Computed values

When Rb3ScCr2S6 (C2/m) is calculated with r2SCAN meta-GGA, the VBM offset between the two spin channels is 0.15 eV and the opposite-spin conduction band edge above the CBM is 0.14 eV.
We ran r2SCAN+U+rVV10 on KNaMoBr6 (P-31c) and found that its VBM offset between the two spin channels is 0.31 eV and its opposite-spin conduction band edge above the CBM is 1.55 eV.
When Rb4Ce3SbSe8 (R-3m) is calculated with r2SCAN+rVV10, the VBM offset between the two spin channels is 0.02 eV and the opposite-spin conduction band edge above the CBM is 0.05 eV.
We ran r2SCAN+U+rVV10 on KMo2Br11 (P-1) and found that its VBM offset between the two spin channels is 0.29 eV and its opposite-spin conduction band edge above the CBM is 1.87 eV.
We ran r2SCAN+U on Rb2Co(SeO4)2·6H2O (P21/c) and found that its VBM offset between the two spin channels is 0.37 eV and its opposite-spin conduction band edge above the CBM is 0.02 eV.
When cerium(III) oxychloride (CeOCl) (P4/nmm) is calculated with r2SCAN+U, the VBM offset between the two spin channels is 2.80 eV and the opposite-spin conduction band edge above the CBM is 0.48 eV.
We ran r2SCAN+U on natrochalcite-type RbCu2H3Se2O10 and found that its VBM offset between the two spin channels is 0.15 eV and its opposite-spin conduction band edge above the CBM is 1.51 eV.
When Rb2LiMnH6 (P-3m1) is calculated with r2SCAN meta-GGA, the VBM offset between the two spin channels is 1.35 eV and the opposite-spin conduction band edge above the CBM is 0.52 eV.